- chalcopyrite zinc germanium diarsenide, at 2 GPa: DFT-PBEsol me* 0.02 mₑ
- monoclinic C5H4Br2OS2 (space group C2/c), at 1 GPa: GLLB-SC me* 1.55 mₑ
- monoclinic C10H8I2N2Pt (space group C2/c): DFT-PBEsol (remark: doubtful) me* 2.68 mₑ
- hexagonal SiO2 (silicon dioxide) (space group P6_322): TM me* 0.58 mₑ [expt.: SiO2 (amorphous): electron mass = 0.5 m_e (film, tunnelling effective mass, thermally grown thin oxide, Fowler-Nordheim tunnelling)]